DFT results

We ran r2SCAN+rVV10 on orthorhombic Sr2InGeTe5 (Cmc21) and found that its states at the Fermi level per eV per atom of its element (Te 5p) is 0.40. We ran DFT-r2SCAN on rhombohedral Sc3MgNi8 (R3m) and found that its volume is 13.2 Å³ per atom. When KTl2AlF6 (Fm-3m) is calculated with DFT-r2SCAN, the nearest neighbours (Al–F) is 1.81 Å, the nearest neighbours (K–F) is 2.51 Å and the nearest neighbours (Tl–F) is 3.08 Å. We ran DFT-r2SCAN on tetragonal ZrCuSi (P4/nmm) and found that its plasma frequency is 4.72 eV, its rms Fermi velocity is 6.12 ×10⁵ m/s, its resistivity times mean free path is 13.8 ×10⁻¹⁶ Ω m², its lowest plasma frequency is 4.51 eV, its highest plasma frequency is 4.81 eV and its resistivity times mean free path along best axis is 13.7 ×10⁻¹⁶ Ω m².